DFT results

compound & system & theory & remark & result \\
\hline
AlCl3 adsorbed on Al-terminated Al3Ti(110) precovered with 17.1 Al per nm² & 1.4 nm² cell & rev-vdW-DF2 & the surface itself rearranges & ΔWF on adsorption 0.56 eV; highest adsorbate normal-mode frequency (harmonic approximation) 502 cm-1 \\
MoN(PF3) adsorbed on Mo/N-terminated β-Mo2N(001) & - & rev-vdW-DF2 & a ligand is bound by another atom than usual & work function shift on adsorption at 1 adsorbate per 1.08 nm² 0.34 eV \\
Al(MeC(NMe)2)(CH3) adsorbed on Al-terminated Ni2Al3(10-11) & Me-amd: N,N'-dimethylacetamidinate & rev-vdW-DF2 & - & work function shift on adsorption at 1 adsorbate per 1.21 nm² -0.31 eV; highest adsorbate normal-mode frequency (harmonic approximation) 3003 cm-1 \\